Calculated properties

rhombohedral Ba2HfSnO6 (space group #166) / r²SCAN / enthalpy of formation -3.07 eV atom⁻¹